an As vacancy near the interface of Al2O3 on In0.5Ga0.5As(110), 5.0 Å into the In0.5Ga0.5As from interface 1, the upper (110) face of In0.5Ga0.5As against Al2O3, at a site bonded to 2 Ga + 2 In
functional: HSE
remark: one site in one model
net spin moment, q = -1: 0.00 μB
minimum cross-vacancy Ga-In distance, q = -1: 2.92 Å

amorphous In-Ga mixed oxide with a molar In-to-Ga ratio of 3:1, In atom (bonded to 6 O; to 5 O without the defect; 3.59 Å from the defect) at an O vacancy holding one H (charge +1; as H on metal; the missing O was bonded to 4 In; nearest metals In at 1.9 Å, In at 2.3 Å, In at 2.6 Å, In at 2.8 Å and In at 3.3 Å)
functional: r²SCAN
remark: not checked against measurements; a learned potential made the glass; without the cell's charged background, about 0.2 eV higher per unit of positive charge; with the core hole its sign may differ
initial-state In 1s core-level binding energy shift relative to the In average in the defect-free film: -0.09 eV
In 1s binding energy shift without final-state effects, relative to the same atom in the absence of the defect: -0.19 eV